OFR2 run on rhombohedral HgCrF6 (R-3, #148), cadmium atom occupying a mercury lattice site, 1 of 4 replaced finished: net spin moment of the cell = 8 μB, largest spin moment on one atom = 2.004 μB
mBEEF run on K2NaRhH6 (P-3m1), Ba substituting for K, 1 in 12 (remark: doubtful) finished: net spin moment of the cell = 0.327 μB, largest spin moment on one atom = 0.033 μB
LDA run on rhombohedral AgF2H (R-3m, #166), neutral fluorine-site vacancy, 32-atom simulation cell (remark: doubtful) finished: net spin moment of the cell = 0.080 μB, largest spin moment on one atom = 0.021 μB
r²SCAN run on monoclinic SnSi10C (Pm, #6), neutral silicon-site vacancy (site 1 of 10), 48-atom simulation cell (remark: doubtful) finished: net spin moment of the cell = 0.000 μB, largest spin moment on one atom = 0.000 μB
r2SCAN+D3(BJ) run on TaNb3O10 (P1), neutral Nb vacancy (site 2 of 3), 28-atom cell finished: net spin moment of the cell = 1 μB, largest spin moment on one atom = 0.399 μB
rVV10 run on monoclinic NbCl3Br (C2/m, #12), neutral copper at an interstitial site, 30-atom simulation cell finished: net spin moment of the cell = 1 μB, largest spin moment on one atom = 0.294 μB
r²SCAN run on trigonal KBaVF6 (P3m1, #156), neutral fluorine-site vacancy (site 2 of 2), 27-atom simulation cell finished: net spin moment of the cell = 7 μB, largest spin moment on one atom = 2.022 μB
r2SCAN+rVV10 run on rhombohedral H6Cu3NiO6Cl2 (R-3m, #166), neutral oxygen self-interstitial, 36-atom simulation cell finished: net spin moment of the cell = 10 μB, largest spin moment on one atom = 1.706 μB
MS-B86bl run on Li2MgI4 (Cmmm), neutral I vacancy (5-fold site), 42-atom cell finished: net spin moment of the cell = 1 μB, largest spin moment on one atom = 0.085 μB
PBEsol run on monoclinic ZnWO4, gallium atom occupying a tungsten lattice site, 1 of 4 replaced finished: net spin moment of the cell = 2.995 μB, largest spin moment on one atom = 0.627 μB
r2SCAN+rVV10 run on tetragonal SiS2 (I-42d), Fe substituting for Si, 1 in 8 finished: net spin moment of the cell = 4 μB, largest spin moment on one atom = 3.168 μB
r2SCAN+rVV10 run on monoclinic Hf3VO8 (C2/m, #12), neutral oxygen-site vacancy (site 3 of 3), 36-atom simulation cell finished: net spin moment of the cell = 5 μB, largest spin moment on one atom = 1.568 μB
r2SCAN+rVV10 run on KCr5S8 (C2/m), neutral S vacancy (site 1 of 4), 28-atom cell (remark: not the ground state) finished: net spin moment of the cell = 32 μB, largest spin moment on one atom = 3.233 μB
TM run on monoclinic La3SbO3 (C2/m, #12), germanium atom occupying an antimony lattice site, with 25% germanium (remark: doubtful) finished: net spin moment of the cell = 0.337 μB, largest spin moment on one atom = 0.063 μB
PBEsol run on rhombohedral BaSrNCl (R3m, #160), potassium atom occupying a strontium lattice site, 1 of 7 replaced finished: net spin moment of the cell = 1 μB, largest spin moment on one atom = 0.204 μB
LDA run on cubic AlNbO4 (F-43m, #216), neutral antisite aluminum on the niobium sublattice, 24-atom simulation cell finished: net spin moment of the cell = 2 μB, largest spin moment on one atom = 0.250 μB